DFT results

HSE06 run on beta-Ga₂O₃ (C2/m), C_O, charge -1, spin 1/2, on the O site with 3 Ga at a mean 1.87 Å, about Cs symmetry, nucleus: Ga with 1 C at 1.87 Å and 3 O at 1.87 to 1.91 Å, 1.87 Å from the atom with the most spin, mean of 2 alike (remark: the isotropic part lacks core polarization) finished: ⁶⁹Ga isotropic hyperfine coupling = -187 MHz, ⁶⁹Ga anisotropic hyperfine parameter b (A∥ = a + 2b) = 7.15 MHz
r2SCAN on r2SCAN+rVV10 geometries run on a free-standing (112) film of 8 cation layers cut from tetragonal (P42/nmc) Hf0.5Zr0.5O2, indexed on a 3.6 × 3.6 × 5.2 Å cell, Hf and Zr in alternate planes, with 1 × (O replaced by NH) on each face per 37 Å² cell (remark: not checked against measurements; it may have no barrier to the lower form; rough, as the bare film leaves this phase; only metastable) finished: total-energy change per substitution of NH for O on the bare film, with uptake of NH₃ and release of H₂O (negative when energetically favoured) = 1.306 eV
r²SCAN run on amorphous Ga-Zn oxide (Ga:Zn = 1:1), O atom (bonded to 1 Ga and 2 Zn; 3.66 Å from the defect) at an O vacancy (charge +2; the missing O was bonded to 2 Ga and 1 Zn; nearest metals Ga at 1.8 Å, Zn at 2.5 Å, Ga at 2.6 Å, Ga at 2.7 Å and Ga at 3.4 Å) (remark: such values missed their lab check; a learned potential made the glass; includes a lasting rearrangement of the glass) finished: oxygen-17 quadrupolar coupling C_Q = 5.00 MHz, asymmetry parameter of the nuclear quadrupole interaction = 0.72
r²SCAN run on c-In₂O₃, Se_O, net spin 1 μB at charge +3 and 0 μB at charge +2, in a metastable form at charge +3 (remark: it has rearranged away from the named sites; one charge is never the lowest (negative U); one charge would lose its carrier to a band; the host also self-traps holes; from an extrapolated curve; such barriers missed their lab check, and real ones can be far lower) finished: Marcus hole-capture barrier, q = +2 = 0.50 eV
DD-PBE0 on r2SCAN geometries run on an extra Ni atom in amorphous Nb2O5, charge +3, Fermi level at mid-gap, mean over cells' lowest sites (remark: not checked against measurements; a learned potential made the glass) finished: solution energy relative to a free Ni atom = -5.08 eV
HSE06 run on m-HfO₂, F_O-Zr_Hf complex, in its lowest form at each charge (remark: not checked against measurements) finished: lowest of the three principal elastic dipole components, charge -1, Fermi level pinned to the VBM (positive = lattice dilation) = 0.5 eV, intermediate principal double-force moment of the defect (elastic dipole, positive = expansive), charge -1, Fermi level at the top of the valence band = 4.0 eV, highest principal component of the elastic dipole tensor, P_max (charge state -1, Fermi level at the valence band maximum, positive for expansion of the host) = 11.1 eV
r2SCAN ΔSCF on HSE06 geometries run on orthorhombic Hf₀.₅Zr₀.₅O₂(100)/amorphous SiO₂ stack, O atom (bonded to 1 Si at 1.58 Å and 1 Hf at 2.07 Å with an angle of 97°; 4.7 Å from the defect's centre; 0.5 Å into the amorphous SiO2 from the interface) at an O vacancy (charge -2; 3.0 Å into the orthorhombic Hf0.5Zr0.5O2 from the interface) in a stack (remark: atoms' shifts narrowly missed their lab check; one small model of the interface; the alloy is an ordered stand-in) finished: ΔEB(O 1s) relative to the same atom in the defect-free system = -0.32 eV
PBEsol run on Mg at the Ru/TiN coincidence phase boundary, (0001) plane of Ru against the Ti-terminated (111) plane of TiN, one solute atom per 1.01 nm², matched at 16:13 surface cells, rotated by 13.9°, TiN strained by 0.3% and 0.3% (remark: not checked against measurements; an idealized interface, with no sites tried inside the TiN) finished: minimum segregation energy over all sites, relative to a substitutional site in bulk Ru (negative if bound) = -0.31 eV
HSE06 run on alpha-Al₂O₃, Mg_Al-Y_Al complex, charge 0, spin 1/2, about C1 symmetry, nucleus: Y with 8 O at 2.07 to 3.05 Å, part of the defect, 4.12 Å from the atom with the most spin (remark: the isotropic part lacks core polarization) finished: ⁸⁹Y principal hyperfine coupling constant (smallest in magnitude) = -9.58 MHz, intermediate-magnitude principal value of the ⁸⁹Y hyperfine tensor = -9.66 MHz, ⁸⁹Y principal hyperfine coupling constant (largest in magnitude) = -23.3 MHz
r2SCAN+rVV10 run on initially bare Ru(0001), after adsorbing 11.9 I per nm², 0.76 nm² cell (remark: a rebuilt layer, which a real surface needn't reach) finished: mean Bader charge of lifted surface Ru bonded to 5 I from the added atoms, before modification = -0.06 e, post-modification mean Bader charge, lifted surface Ru bonded to 5 added I = 0.45 e
r²SCAN run on zinc-blende GaP (F-43m), Si on Ga's site next to Te on P's site, charge 0, C3v symmetry, local vibrational mode: the 3rd highest of 3, mostly of atoms other than the defect's Si, in a phonon gap (remark: its lab check passed, but had no case like this) finished: ν_harm = 310 cm⁻¹, harmonic mode frequency ω (64-site supercell, Brillouin zone sampled at one point) = 305 cm⁻¹, harmonic frequency with the defect's ²⁸Si replaced by ³⁰Si = 309 cm⁻¹
PBEsol ΔSCF on r2SCAN+rVV10 geometries run on bare Pt(111), Si atom (in Cl3Si; bonded to 3 Cl, and to Pt of the surface) of reacted Si2Cl6 (split into Cl3Si (on Pt), Cl2Si (on Pt) and Cl (on Pt)), coverage 0.94 per nm² (remark: not checked against measurements; other products may be lower) finished: Si 2p3/2 binding energy shift with respect to Si bound to 3 Cl and another Si in gaseous Si₂Cl₆ (adsorbate-free surface's work function added) = -1.83 eV
r2SCAN with semicore states run on indium gallium oxide (amorphous, 1 In per 1 Ga), O atom (bonded to 1 In and 2 Ga at 1.85 to 2.14 Å), defect-free, quenched sample 5 (remark: such values missed their lab check; a learned potential made the glass) finished: oxygen-17 quadrupolar coupling C_Q = -5.62 MHz
PBE0-D3(BJ)/SMD//B3LYP-D4 with no outer waters and a literature proton hydration energy run on formation of neutral [Au(C₃H₄N₂)(OH)] and H⁺ from the [Au(C₃H₄N₂)(H₂O)]⁺ cation in water, ligand, in any protonation state: imidazole (remark: the same calculation in ωB97M-V/SMD missed its lab check; the method's mean absolute error on like measurements is 4.1 log units) finished: acid dissociation constant (pKa) at 25 °C = 4.4
RPBE//r2SCAN+rVV10 run on α-cristobalite SiO₂(101) with a single-silanol surface concentration of 4.9 × 10¹⁴ cm⁻², reaction Zn-O-H* + AlMe3 → Zn-O-AlMe2* + CH4 (next cycle's ligand exchange; following O-H* + ZnMe2 → O-ZnMe* + CH4 and then O-ZnMe* + H2O → O-Zn(OH)* + CH4; the grafted Zn is bonded to one O and one OH of the surface), 1.63 nm² cell (remark: not checked against measurements) finished: adsorption energy E_ads of the reactant (negative = exothermic) = -1.08 eV, final-state energy with the by-product desorbed, referenced to the isolated reactants = -1.55 eV, reaction energy from isolated reactants to adsorbed products (before desorption) = -1.36 eV
rev-vdW-DF2 run on the reaction SiCl2I* → SiClI* + Cl* on Si-terminated Mo5Si3(110) (remark: further bonds break past the saddle) finished: Cl-Si bond length in the transition state (breaking bond) = 3.05 Å, TS imaginary mode frequency with a frozen slab (absolute value) = 55 cm⁻¹, net QTAIM charge on the adsorbate in the transition state = -0.76 e, ZPVE correction to the forward barrier height = -0.01 eV